DFT results

trigonal WSiC₂ (P3m1); r2SCAN; cell volume per atom: 11.5 Å³ per atom
tetragonal ordered Ta₀.₅Nb₀.₅Ru (P4/mmm); LAK; cell volume per atom: 16.6 Å³ per atom
Zn2SeTe (R3m); LDA; cell volume per atom: 24.1 Å³ per atom
tetragonal Ta₃Mo (P4/mmm), -0.75% biaxial strain in the (001) plane; LDA; cell volume per atom: 16.6 Å³ per atom
trigonal PtNi₃PbSi (P3m1); TPSS; cell volume per atom: 14.2 Å³ per atom
hexagonal PbZrSe₃ (P6₃/mmc); PET-OMAD-S (machine-learned potential); cell volume per atom: 26.0 Å³ per atom
orthorhombic ScNbMo₂Fe₂ (Imm2), +1% uniaxial strain along [010]; PW91; cell volume per atom: 15.5 Å³ per atom
monoclinic CrTiCN (Cm), -1.5% biaxial strain in the (001) plane; PBEsol; cell volume per atom: 8.8 Å³ per atom